Computed values

[MACE-MPA-0 (machine-learned potential)] tetragonal Zr-Ni-In compound Zr2Ni2In (P4/mbm): formation energy = -0.5 eV per atom
[optB88-vdW] trigonal HfSeTe (P3m1), 2D sheet, 1-layer slab (remark: doubtful: it includes the strain energy of another functional's geometry): formation energy = -1.0 eV per atom
[DFT (PBE)] orthorhombic iron cobalt boride (FeCo3B2) (Fmm2), (1 1 0)-oriented surface, 5.5 Å thick: net magnetization = 1.0 μB per atom
[AM05] orthorhombic manganese arsenide (MnAs) (Pnma), (0 0 1)-oriented surface, 8.9 Å thick: net magnetization = 1.1 μB per atom
[PET-MAD-S 1.6 (machine-learned potential)] 2H-Si0.5Ge0.5, (11-20)-oriented surface, H-terminated 3.9 Å slab: surface energy referenced to the bulk and molecular H2 = 0.314 J m⁻²
[MACE-MPA-0+D3(BJ) (machine-learned potential)] trigonal GeSSe (P3m1): volume per atom = 21 Å³/atom
[DFT (PBE)] rock-salt AlN, (1 1 0)-oriented surface, 8.6 Å thick: CBM depth below vacuum = 3.5 eV [experiment: AlN (P63mc): electron affinity 1.9 eV]
[rSCAN] WMoTe3S, 2D sheet (remark: doubtful): E_vac − EF = 5.2 eV
[DFT-LDA] Hg3Zn2CdS3Se3 (P31m), (10-10) surface, 6.2 Å film: ionization potential (IP) = 5.9 eV
[DFT (PBEsol)] tetragonal ordered InP0.25As0.75 (I-42m): calculated occupied-unoccupied gap = 0.000 eV
[WC] MgZnSSe (R3m), (11-20) surface, 8.1 Å film (remark: doubtful: it includes the strain energy of another functional's geometry): E_surf = 0.5 J m⁻²
[r2SCAN meta-GGA] rhombohedral Ti4C3N (R-3m), (11-20)-oriented surface, 6.0 Å thick (remark: doubtful: it includes the strain energy of another functional's geometry): E_surf = 3.6 J m⁻²
[optB88-vdW] tetragonal MgCdSi2As4 (I-4), Te_As defect, 1 in every 20 substituted (remark: doubtful: it includes the strain energy of another functional's geometry): substitution energy = 0.8 eV
[DFT (PBEsol)] monoclinic HfPt2Se5Te (Cm), (0 1 0)-oriented surface, 3.8 Å thick: nearest-neighbor distance averaged over all atoms = 2.444 Å, slab thickness between the outermost nuclei = 4.326 Å, smallest interatomic separation = 2.365 Å
[DFT (PBEsol)] Ta2VC3 (C2/m): cell length a = 5.336 Å, lattice parameter b = 9.217 Å, c-axis length = 3.078 Å
[PBE+D3(BJ)] monoclinic palladium zirconium tungsten sulfide (PdZrWS6) (Cm), 2D sheet, 1-layer slab (remark: doubtful): E_vac − EF = 5.9 eV